At the DFT-PBE level, WGe₂SiO₈ [Immm] shows a density ρ of 6.750 g/cm^3, a nearest-neighbor distance averaged over all atoms of 1.878 Å, a lattice parameter along the a axis of 5.966 Å, a lattice constant b of 6.286 Å, a unit-cell parameter c of 6.365 Å and an average of the 6 shortest interatomic distances from the W site of 1.986 Å.
At the DFT-PBEsol level, rutile niobium dioxide [P4₂/mnm] shows a density ρ of 5.940 g/cm^3, a nearest-neighbor distance averaged over all atoms of 2.011 Å, a lattice parameter along the a axis of 4.920 Å, a unit-cell parameter c of 2.885 Å and an average of the 6 shortest interatomic distances from the Nb site of 2.042 Å. Experimentally, it has a density of 5.9 g/cm³ (rutile type) and a = 4.846, c = 3.031 Å (rutile, high-temperature form).